DFT results

PBE0-D3(BJ)//ωB97X-D3(BJ) predicts that the gas-phase dissociation Li(dmae) → Li + dmae (dmae: 2-dimethylaminoethoxo) (remark: not checked against measurements) has a BDE at 0 K of 3.92 eV. PBE0-D3(BJ)//ωB97X-D3(BJ) predicts that the gas-phase dissociation TaCl4(dmp) → TaCl3(dmp) + Cl (dmp: 3-dimethylaminopropyl) (remark: not checked against measurements) has a BDE at 0 K of 3.80 eV. CCSD(T)//ωB97X-D3(BJ) predicts that the dissociation of NbI2 into NbI and I in the gas phase (remark: not checked against measurements; includes a large, rough spin-orbit shift) has a BDE at 0 K of 3.60 eV. B2GP-PLYP-D3(BJ)//ωB97X-D3(BJ) predicts that the dissociation of Co(O)H into CoH and O in the gas phase (remark: not checked against measurements; spin-contaminated; an electronic state is unsure) has a BDE at 0 K of 4.63 eV. B2GP-PLYP-D3(BJ)//ωB97X-D3(BJ) predicts that the gas-phase dissociation nPrCOOH → CH3CH2CH2CO + OH (parent molecule: butyric acid) (remark: not checked against measurements) has a BDE at 0 K of 4.55 eV. CCSD(T)//ωB97X-D3(BJ) gives the gas-phase dissociation MoCp(OH) → MoCp + OH (remark: not checked against measurements; some of this molecule's thresholds have a large triples correction) a BDE at 0 K of 5.48 eV. r2SCAN-D4//ωB97X-D3(BJ) predicts that the gas-phase dissociation ScMe3 → ScMe2 + CH3 (remark: not checked against measurements) has a BDE at 0 K of 2.67 eV. r2SCAN-D4//ωB97X-D3(BJ) gives the gas-phase dissociation pyrazine → C4H3N2 (SMILES [c]1cnccn1) + H (remark: not checked against measurements) a BDE at 0 K of 4.34 eV. r2SCAN-D4//ωB97X-D3(BJ) predicts that the gas-phase dissociation MoOCl(OH) → MoOCl + OH (remark: not checked against measurements) has a BDE at 0 K of 4.53 eV. PBE0-D3(BJ)//ωB97X-D3(BJ) predicts that the gas-phase dissociation SiCl(OH)3 → SiCl(OH)2 + OH (remark: not checked against measurements) has a BDE at 0 K of 5.52 eV. CCSD(T)//ωB97X-D3(BJ) predicts that the gas-phase dissociation tBuOH → OtBu + H (parent molecule: tert-butanol) (remark: not checked against measurements) has a BDE at 0 K of 4.52 eV. r2SCAN-D4//ωB97X-D3(BJ) gives the gas-phase dissociation TaCl4(OiPr) → TaCl4 + OiPr (remark: not checked against measurements) a BDE at 0 K of 4.17 eV.